According to rev-vdW-DF2, the reaction AlH2(Me-amd)* → AlH(Me-amd)* + H* on Al-terminated NiAl(100) (Me-amd: N,N'-dimethylacetamidinate) has a d_TS(Al-H), breaking bond of 2.46 Å, a modulus of the imaginary harmonic frequency of the transition structure on a rigid slab of 644 1/cm, a net adsorbate charge at the transition state from Bader analysis of -2.81 e and a change in forward activation energy on including zero-point energy of -0.09 eV. At the rev-vdW-DF2 level, the reaction AlH2(EtCp)* → AlH(EtCp)* + H* on Al/Ru-terminated RuAl(110) shows a d_TS(Al-H), breaking bond of 2.36 Å, a modulus of the imaginary harmonic frequency of the transition structure on a rigid slab of 251 1/cm, a net adsorbate charge at the transition state from Bader analysis of -0.07 e and a change in forward activation energy on including zero-point energy of -0.03 eV. At the rev-vdW-DF2 level, the reaction AlH3(N(CH3)3)* → AlH2(N(CH3)3)* + H* on Al-terminated Al3Ti(110) precovered with 3.6 CH3CH(CH3)O per nm² (1.4 nm² surface supercell) (remark: the layer rearranges into a higher form than its reference, and a lower one may exist) shows a d_TS(Al-H), breaking bond of 2.25 Å, a modulus of the imaginary harmonic frequency of the transition structure on a rigid slab of 307 1/cm, a net adsorbate charge at the transition state from Bader analysis of -1.16 e and a change in forward activation energy on including zero-point energy of -0.07 eV. At the rev-vdW-DF2 level, the reaction AlH2(iPr-amd)* → AlH(iPr-amd)* + H* on Al-terminated Ni2Al3(10-11) (iPr-amd: N,N'-diisopropylacetamidinate) shows a d_TS(Al-H), breaking bond of 2.36 Å, a modulus of the imaginary harmonic frequency of the transition structure on a rigid slab of 25 1/cm, a net adsorbate charge at the transition state from Bader analysis of -1.19 e and a change in forward activation energy on including zero-point energy of -0.02 eV. At the rev-vdW-DF2 level, the reaction AlH3(N(CH3)3)* → AlH2(N(CH3)3)* + H* on Al/Sc-terminated Al3Sc(111) precovered with 2.5 (MeCp) per nm² (2.03 nm² surface supercell) (remark: the surface itself rearranges; may include a further rebuilding of the surface) shows a d_TS(Al-H), breaking bond of 2.29 Å, a modulus of the imaginary harmonic frequency of the transition structure on a rigid slab of 241 1/cm, a net adsorbate charge at the transition state from Bader analysis of -0.60 e and a change in forward activation energy on including zero-point energy of -0.05 eV.